OH-terminated α-cristobalite SiO2(101) bearing 4.9 single Si–OH groups per square nanometer, F atom (bonded to Si of the surface) of reacted GeF4 (split into F3GeHO (with OH from the slab, with no bond to the surface) and F (on Si)), coverage 0.61 × 10¹⁴ cm⁻²; r2SCAN on r2SCAN+rVV10 geometries (remark: other products may be lower); Bader charge of F (ground state): -0.85 e; Bader charge of F (with the core hole, counting its charge): -0.02 e; adsorbate's gain of Bader electrons with the core hole (which overstates the charge transfer): 0.16
gaseous chlorine monofluoride (ClF), F atom (bonded to Cl), free molecule; r2SCAN on r2SCAN+rVV10 geometries; Bader charge of F (ground state): -0.40 e; Bader charge of F (with the core hole, counting its charge): 0.18 e
bare Co(0001) slab, F atom (bonded to 3 Co of the surface) of reacted MoF6 (split into F5Mo (on Co) and F (on Co)), coverage 1.19 × 10¹⁴ cm⁻²; r2SCAN on r2SCAN+rVV10 geometries (remark: other products may be lower); Bader charge of F (ground state): -0.69 e; Bader charge of F (with the core hole, counting its charge): -0.06 e; adsorbate's gain of Bader electrons with the core hole (which overstates the charge transfer): 0.52
pristine (-111) facet of m-ZrO2, F atom (bonded to 2 Zr of the surface) of reacted NF3 (split into NO (with O from the slab, with no bond to the surface) and 3 × F (on Zr)), coverage 0.75 × 10¹⁴ cm⁻²; r2SCAN on r2SCAN+rVV10 geometries (remark: other products may be lower); Bader charge of F (ground state): -0.78 e; Bader charge of F (with the core hole, counting its charge): -0.02 e; adsorbate's gain of Bader electrons with the core hole (which overstates the charge transfer): 0.29
bare NiAl(110), F atom (bonded to Mo; F-Mo 1.85 Å) of intact adsorbed MoF6, coverage 1.08 per nm²; r2SCAN on r2SCAN+rVV10 geometries (remark: partly dissociated, with a bond stretched by over 18%); Bader charge of F (ground state): -0.57 e; Bader charge of F (with the core hole, counting its charge): 0.01 e; adsorbate's gain of Bader electrons with the core hole (which overstates the charge transfer): 0.71
TiSi2 (space group Fddd, orthorhombic), F(i) diffusion, with a the shortest axis and c the longest, at the highest saddle for diffusion within the (010) plane, F next to 2 Ti and 2 Si, host Si displaced off the lattice sites; r2SCAN; Bader charge of F: -0.91 e; Bader volume of F: 8.8 Å³
clean Si-Co-Si trilayer-terminated CoSi2(111), F atom (bonded to Si of the surface) of reacted CF2 (split into CF (on Co and Si) and F (on Si)), coverage 0.91 × 10¹⁴ cm⁻²; r2SCAN on r2SCAN+rVV10 geometries (remark: other products may be lower); Bader charge of F (ground state): -0.85 e; Bader charge of F (with the core hole, counting its charge): -0.07 e; adsorbate's gain of Bader electrons with the core hole (which overstates the charge transfer): 0.27
(0001) surface of 4H-SiC with every top-layer Si atom terminated by a single OH, F atom (in HF, which has no bond to the surface; bonded to H; accepting an H bond from O, donating an H bond to O) of reacted F2 (split into F (on Si) and HF (with H from the slab, with no bond to the surface)), coverage 1.02 × 10¹⁴ cm⁻²; r2SCAN on r2SCAN+rVV10 geometries (remark: an idealized termination; other products may be lower); Bader charge of F (ground state): -0.79 e; Bader charge of F (with the core hole, counting its charge): 0.01 e; adsorbate's gain of Bader electrons with the core hole (which overstates the charge transfer): 0.16
fluorinated α-Al2O3(0001), with 5.1 terminal F and 5.1 bridging F per nm², surface F atom (bonded to 3 Al; 2.3 Å below the surface's top heavy atom; one of 7 alike); r2SCAN on r2SCAN+rVV10 geometries; Bader charge of F (ground state): -0.91 e; Bader charge of F (with the core hole, counting its charge): -0.10 e
bare Cu(111), F atom (bonded to I, and to Cu of the surface; F-I 2.01 Å, F-surface Cu 2.27 Å; one of 2 alike) of intact adsorbed IF5, coverage 1.14 per nm²; r2SCAN on r2SCAN+rVV10 geometries (remark: partly dissociated, with a bond stretched by over 18%); Bader charge of F (ground state): -0.66 e; Bader charge of F (with the core hole, counting its charge): -0.04 e; adsorbate's gain of Bader electrons with the core hole (which overstates the charge transfer): 0.68
Ir(111)-(2×2)-O (θ = 1/4, fcc sites), F atom (bonded to W, and to Ir of the surface; one of 2 alike) of intact adsorbed WF6, coverage 0.98 × 10¹⁴ cm⁻²; r2SCAN on r2SCAN+rVV10 geometries (remark: partly dissociated, with a bond stretched by over 18%; a bond of the surface opens); Bader charge of F (ground state): -0.64 e; Bader charge of F (with the core hole, counting its charge): -0.03 e; adsorbate's gain of Bader electrons with the core hole (which overstates the charge transfer): 0.46
ZrHfO4 (space group Pc, monoclinic), F-for-O substitution neighboring a missing O atom, polar orthorhombic phase, Hf and Zr in alternate (001) planes, charge -3, on the O site with 2 Hf at 2.04 to 2.13 Å and 1 Zr at 2.17 Å and the O site with 2 Zr at 2.04 to 2.16 Å and 1 Hf at 2.13 Å, atom: F with 1 Hf at 2.14 Å, 2 Zr at 2.23 to 2.27 Å and 6 O at 2.51 to 2.77 Å, part of the defect; r2SCAN; Bader charge of F (ground state): -0.82 e
β-Si3N4(0001) surface with 6.0 NH2 and 6.0 NH groups per nm², F atom (bonded to N of the surface) of reacted ClF3 (split into ClF2 (with no bond to the surface) and F (on N)), coverage 0.67 × 10¹⁴ cm⁻²; r2SCAN on r2SCAN+rVV10 geometries (remark: other products may be lower; less sure, as electrons probably drifted into a level that the hole pulls down); Bader charge of F (with the core hole, counting its charge): 0.15 e; adsorbate's gain of Bader electrons with the core hole (which overstates the charge transfer): 0.45
bare AlN(10-10) surface, F atom (in F3Si; bonded to Si, and to Al of the surface) of reacted SiF4 (split into F3Si (on Al and N) and F (on Al)), coverage 1.08 × 10¹⁴ cm⁻²; r2SCAN on r2SCAN+rVV10 geometries (remark: other products may be lower); Bader charge of F (ground state): -0.90 e; Bader charge of F (with the core hole, counting its charge): -0.09 e; adsorbate's gain of Bader electrons with the core hole (which overstates the charge transfer): 0.16
bare MgO(100) surface, F atom (bonded to 4 Mg of the surface) of reacted F2 (split into 2 × F (on Mg)), coverage 0.71 × 10¹⁴ cm⁻²; r2SCAN on r2SCAN+rVV10 geometries (remark: other products may be lower); Bader charge of F (ground state): -0.91 e; Bader charge of F (with the core hole, counting its charge): -0.10 e; adsorbate's gain of Bader electrons with the core hole (which overstates the charge transfer): 0.17
wurtzite GaN (space group P6_3mc, hexagonal), F-for-N substitution neighboring a F-for-N substitution, charge 0, atom: F with 2 Ga at 1.91 to 2.05 Å and 1 F at 2.46 Å, part of the defect; r2SCAN; Bader charge of F (ground state): -0.83 e
bare amorphous InGaZnO4, F atom (bonded to B; one of 2 alike) of intact adsorbed BF3, coverage 0.86 per nm²; r2SCAN on r2SCAN+rVV10 geometries (remark: one small patch, and a learned potential made the glass); Bader charge of F (ground state): -0.83 e; Bader charge of F (with the core hole, counting its charge): 0.01 e; adsorbate's gain of Bader electrons with the core hole (which overstates the charge transfer): 0.13; range of the initial-state F 1s shifts over the like atoms (highest less lowest): 0.09 eV
bare cubic TaN(100), distorted, F atom (bonded to Mo, and to Ta of the surface; one of 4 alike) of intact adsorbed MoF6, coverage 0.65 per nm²; r2SCAN on r2SCAN+rVV10 geometries (remark: the thin slab distorts; the surface is metastable, as it has a lower form; at best metastable, as a reacted form is lower); Bader charge of F (ground state): -0.67 e; Bader charge of F (with the core hole, counting its charge): -0.02 e; adsorbate's gain of Bader electrons with the core hole (which overstates the charge transfer): 0.55
AlMo3 (space group Pm-3n, cubic), F(i) diffusion, at the highest-energy saddle point for 3D diffusion, F coordinated by 3 Mo and 2 Al; r2SCAN; Bader charge of F: -0.92 e; Bader volume of F: 8.0 Å³
monoclinic HfO2 (space group P2_1/c, monoclinic), F-for-O substitution neighboring a N-for-O substitution, charge 0, on the O site with 3 Hf at 2.04 to 2.14 Å and the O site with 4 Hf at 2.14 to 2.25 Å, atom: F with 3 Hf at 2.11 to 2.31 Å, 3 O at 2.53 to 2.71 Å and 1 N at 2.54 Å, part of the defect; r2SCAN; Bader charge of F (ground state): -0.79 e
bare Ru(0001), F atom (bonded to 2 Ru of the surface) of reacted NF3 (split into N (on Ru) and 3 × F (on Ru)), coverage 0.99 per nm²; r2SCAN on r2SCAN+rVV10 geometries (remark: other products may be lower); Bader charge of F (ground state): -0.64 e; Bader charge of F (with the core hole, counting its charge): -0.03 e; adsorbate's gain of Bader electrons with the core hole (which overstates the charge transfer): 0.44
bare Rh(111) slab, F atom (bonded to 3 Rh of the surface; one of 2 alike) of reacted XeF2 (split into Xe (on Rh) and 2 × F (on Rh)), coverage 1.01 × 10¹⁴ cm⁻²; r2SCAN on r2SCAN+rVV10 geometries (remark: other products may be lower); Bader charge of F (ground state): -0.65 e; Bader charge of F (with the core hole, counting its charge): -0.05 e; adsorbate's gain of Bader electrons with the core hole (which overstates the charge transfer): 0.44
0.5 ML O(3-fold hollow)/Mo(110)-(2×1), F atom (in C5HF6O2; bonded to C; one of 6 alike) of reacted hexafluoroacetylacetone (enol) (split into C5HF6O2 (on Mo) and H (on O)), coverage 0.89 × 10¹⁴ cm⁻²; r2SCAN on r2SCAN+rVV10 geometries (remark: other products may be lower); Bader charge of F (ground state): -0.68 e; Bader charge of F (with the core hole, counting its charge): 0.04 e; adsorbate's gain of Bader electrons with the core hole (which overstates the charge transfer): 0.59; range of the initial-state F 1s shifts over the like atoms (highest less lowest): 0.32 eV
added fluorine atom in amorphous Ta4N5, in one cell, at the highest saddle of the easiest endless path, with nearby atoms Ta 2.18, Ta 2.21, N 2.29, N 2.42, N 2.43 Å away; r2SCAN (remark: a learned potential made the glass); Bader charge of F: -0.78 e; rough partial volume of F: 3.3 Å³; largest displacement of a host atom (one of N): 0.85 Å
Pd2Si (space group P-62m, hexagonal), F(i) diffusion, at the highest-energy saddle point for 3D diffusion, F coordinated by 1 Si; r2SCAN; Bader charge of F: -0.92 e; Bader volume of F: 9.3 Å³
NiSi (space group Pnma, orthorhombic), F bound to the Si vacancy, nearest neighbors of F: 3 Ni; r2SCAN; Bader charge of F: -0.74 e; Bader volume of F: 9.9 Å³
TiN(001)–monoclinic HfO2(010)–TiN(001) sandwich structure, added F atom (bonded to 2 Hf at 2.06 to 2.26 Å and 1 Ti at 2.16 Å; 2.0 Å into the monoclinic HfO2(010) from the electrode's outer plane) at interstitial F (2.0 Å into the monoclinic HfO2(010) from the electrode's outer plane) in a stack; r2SCAN (remark: one small model of the interface; the stack has a lower, rebuilt form; includes a wider rearrangement of the stack; atoms move off their sites); Bader charge of F (ground state): -0.81 e; gain of electrons on the atom with a core hole (in the bands within about 1 eV of the Fermi level): 0.00
gaseous bromine trifluoride (BrF3), F atom (bonded to Br; F-Br 1.74 Å), free molecule; r2SCAN on r2SCAN+rVV10 geometries; Bader charge of F (ground state): -0.45 e; Bader charge of F (with the core hole, counting its charge): 0.11 e
AlOs (space group Pm-3m, cubic), F interstitial defect, ground-state configuration, F adjacent to 2 Al and 2 Os; r2SCAN; Bader charge of F: -0.94 e; Bader volume of F: 8.4 Å³
H–Si(111) (one Si–H bond per top-layer atom), F atom (in F2N; bonded to N; one of 2 alike) of reacted NF3 (split into F2N (on Si) and F (on Si)), coverage 0.87 × 10¹⁴ cm⁻²; r2SCAN on r2SCAN+rVV10 geometries (remark: other products may be lower; less sure, as electrons probably drifted into a level that the hole pulls down); Bader charge of F (with the core hole, counting its charge): 0.16 e; adsorbate's gain of Bader electrons with the core hole (which overstates the charge transfer): 0.33
gaseous hexafluorobutadiene (C4F6), F atom (bonded to C; F-C 1.31 Å; one of 4 alike), free molecule; r2SCAN on r2SCAN+rVV10 geometries; Bader charge of F (ground state): -0.64 e; Bader charge of F (with the core hole, counting its charge): 0.08 e
fluorite CaF2, O-for-F substitution neighboring a missing F atom, charge 0, atom: F with 4 Ca at 2.31 to 2.51 Å, 2.5 Å from the defect; r2SCAN; Bader charge of F (ground state): -0.85 e; change in the Bader charge of F (from the perfect crystal): 0.00 e